monoclinic Hf0.75Zr0.25O2 (P21/c) alloyed with Ti at 6.25% of the metal sites, stress-free, Hf23Zr7Ti2O64 SQS supercell, one configuration / r²SCAN+rVV10 / Z*(Ti), mean 5.09 e / Z*(Hf), mean 5.19 e / Z*(Zr), mean 5.25 e / Z*(O), mean -2.60 e